Computed values

Within VASP (PBEsol, Makov-Payne), lone Ta in HfO2 at Δμ(O) = −1 eV (remark: Fermi level 2 eV below the conduction edge) is found to have a defect formation energy (DFE) of 0.453 eV.
fourfold vacancy beside two Ti in ZrO2 at Δμ(O) = −2.45 eV was studied in HSE06 (remark: Fermi level 2 eV below the conduction edge), where its defect formation energy (DFE) equals 2.99 eV.